r2SCAN meta-GGA run on wurtzite GaN (P63mc), P on N's site next to interstitial Ga, charge +1, C1 symmetry, local vibrational mode: the 2nd highest of 4 found about its light atoms, in a phonon gap finished: proportion of the vibrational mode's kinetic energy localised on the phosphorus of the defect = 0.74, kinetic energy fraction of the mode localized on a Ga neighbor at 2.28 Å from the defect P = 0.10, kinetic energy fraction of the mode localized on a Ga neighbor at 2.25 Å from the defect P = 0.09, angle between the c axis and the displacement of the defect P atom = 23 degrees
r2SCAN meta-GGA run on bixbyite In2O3 (Ia-3, No. 206), nitrogen substituting for oxygen complexed with zinc substituting for indium, charge +4, C1 symmetry, local vibrational mode: the 2nd highest of 4 found about its light atoms, mainly a stretch of O-N (remark: the defect has a further local mode, which wasn't calculated) finished: proportion of the vibrational mode's kinetic energy localised on the nitrogen of the defect = 0.63, fraction of the mode's kinetic energy on an O atom 1.25 Å from the defect's N (larger fraction of 2 such atoms) = 0.30, KE(O)/KE(mode) for O at 1.25 Å from defect N (lower ratio of 2 such atoms) = 0.06, angular deviation from ⟨110⟩ of the motion of the nitrogen atom in the defect = 17 degrees
r2SCAN meta-GGA run on zinc-blende SiC, boron substituting for carbon complexed with hydrogen in an interstitial position, 3C polytype, charge 0, C2v symmetry, local vibrational mode: the highest of 3, mainly a stretch of B-H finished: proportion of the vibrational mode's kinetic energy localised on the hydrogen of the defect = 0.92, proportion of the vibrational mode's kinetic energy localised on the boron of the defect = 0.08, angular deviation from ⟨100⟩ of the motion of the hydrogen atom in the defect = 0 degrees
r2SCAN meta-GGA run on wurtzite ZnO, nitrogen substituting for oxygen complexed with interstitial zinc, charge +1, C1 symmetry, local vibrational mode: the 2nd highest of 3 found about its light atoms (remark: may lie within the host's longitudinal optical band) finished: proportion of the vibrational mode's kinetic energy localised on the nitrogen of the defect = 0.60, kinetic energy fraction of the mode localized on a Zn neighbor at 1.96 Å from the defect N = 0.02, angle between the c axis and the displacement of the defect N atom = 80 degrees